At the derived from perturbation theory for the dielectric response (r2SCAN) level, ScNiP (F-43m) shows a greatest of the three principal refractive indices of 3.89 and an average Born effective charge of Ni of -2.53 e.
According to derived from perturbation theory for the dielectric response (r2SCAN), MoO3 (P21) has a greatest of the three principal refractive indices of 2.48 and a largest principal value of Z*(Mo) of 9.15 e.